gas-phase dissociation Ta(iPr)F4⁻ → TaF4 + iPr⁻; ωB97M-V//ωB97X-D3(BJ) (remark: not checked against measurements); dissociation energy at 0 K: 3.98 eV
Cl adsorbed on clean Cu(100), coverage 15.8 nm⁻², reaction Cl(g) → Cl(surface), 1.01 nm^2 surface supercell; r²SCAN+rVV10 (remark: this method missed its lab check; a rebuilt layer, which a real surface needn't reach); average reaction energy from zero to this coverage: -2.96 eV
InGaZnO4 (space group P2/m), Ga-site Al next to O-site N (AlGa–NO), Ga and Zn ordered in rows, charge +2, C1 but nearly Cs symmetry, local vibrational mode: the highest of 4 found about its light atoms, mainly a stretch of O-N; RPBE at r²SCAN's lattice (remark: its lab check passed, but had no case like this; the defect has a further local mode, which wasn't calculated); harmonic vibrational frequency: 955 cm^-1
TiSi2 (space group Cmcm), vacancy-mediated Ti self-diffusion jump, d = 3.57 Å, Δ(x, y, z) = (0, 0, 1) in fractional coordinates; r²SCAN (remark: not checked against measurements); migration barrier: 5.74 eV
Mo(110) (clean surface), ordered monolayer of the thiol C4H10S (R-SH → RS* + ½ H2, R = butyl), 4.77 molecules per square nanometre, with 1 in the computational cell; BEEF-vdW on rev-vdW-DF2 geometries (remark: not checked against measurements); per-molecule reaction energy ΔE_r (from the uncoated surface and gaseous reactant, ΔE_r < 0 favorable): -2.32 eV; work function of the unfunctionalized surface: 4.79 eV
single Ta atom on freestanding pristine monolayer 1H-MoTe2; HSE06+rVV10 on r²SCAN+rVV10 geometries (remark: not checked against measurements; the top is a crossing of two electronic states; a trap on the path costs more to leave; assumes that the spin changes freely); penetration barrier through the sheet from the landing site: 0.30 eV
bare (0001) face of ruthenium, reaction Hf(NMe2)4 → C8H23HfN4* + H* (by C-H scission; Hf(NMe2)4 = tetrakis(dimethylamido)hafnium) at a full inhibitor layer of bis(dimethylamino)dimethylsilane (bound by SiMe2(NMe2)2 → SiC6H17N2* + ½ H2; 1.9 per nm²), less one molecule per cell,, simulation cell cross-section 1.57 nm²; r²SCAN+rVV10 (remark: not checked against measurements); reaction energy to the adsorbed products, relative to the separated reactants: -1.76 eV
a-In-Zn-O (cation ratio In:Zn = 1:1), O atom (bonded to 3 In; to 3 In and 1 Zn without the defect; 2.98 Å from the defect) at an O vacancy holding one H (charge -1; as H on metal; the missing O was bonded to 2 In and 1 Zn; nearest metals In at 1.6 Å, In at 1.8 Å, Zn at 2.3 Å, In at 3.2 Å and In at 3.3 Å); r²SCAN (remark: not checked against measurements; a learned potential made the glass; the structure isn't a minimum in HSE06; it may ionize in a larger cell; metals trap two of the electrons, and in HSE06 such forms are almost never as stable as charge +1; without the cell's charged background, about 0.2 eV higher per unit of positive charge; with the core hole its sign may differ); initial-state O 1s core-level shift (CLS) from the mean O binding energy in the defect-free film: -0.15 eV; initial-state ΔBE(O 1s) vs. the same atom without the defect: -0.27 eV
Mo(NH2)(HF)F3 on Mo/N-terminated β-Mo2N(001); rev-vdW-DF2; N-H bond length of the adsorbed species: 1.03 Å
bare (110) face of tungsten, bis(ethylbenzene)molybdenum adsorbed on a full inhibitor layer of acetylacetone (enol) (bound by Hacac → C5H7O2* + ½ H2; 2.7 per nm²), less one molecule per cell,, simulation cell cross-section 1.48 nm²; rev-vdW-DF2//r²SCAN+rVV10 (remark: not checked against measurements); molecular adsorption energy (negative if bound): -0.70 eV
HF-assisted hydrolysis of the B–F bond of [B(OH)3-F]⁻ in aqueous solution, dissociative reaction path, 1 M etchant, 3 added explicit waters; r²SCAN-D4/SMD//B3LYP-D4 (remark: this method missed its lab check); relative Gibbs energy of the pre-reactive complex (25 °C, separated reactants as zero): -3.2 kJ mol⁻¹; Gibbs energy of the first transition state relative to the separated reactants (B-F breaks and H transfer, 25 °C): 21.4 kJ/mol; Gibbs energy of the first intermediate relative to the separated reactants (with the bond broken and nothing in its place, 25 °C): -12.6 kJ/mol; Gibbs free energy of TS2 (2 H transfers) relative to the separated reactants at 25 °C: 5.6 kJ mol⁻¹; G_rel of Int2 (bond cleaved without replacement, T = 25 °C, isolated reactants as zero): -14.5 kJ mol⁻¹; Gibbs energy of the third activated complex (B-O bond forming) minus the summed Gibbs energies of the individual reactants at 25 °C: 21.7 kJ mol⁻¹
two-atom system of uncharged S and Ta in free space, zero of energy at infinitely separated atoms, lowest electronic state obtained; scalar-relativistic Hartree-Fock (remark: not checked against measurements; lacks spin-orbit coupling, which matters here); interatomic potential at 1.5 Å: 12.72 eV; interatomic potential at 1.6 Å: 6.552 eV; interatomic potential at 1.8 Å: -0.213 eV; interatomic potential at 2 Å: -2.760 eV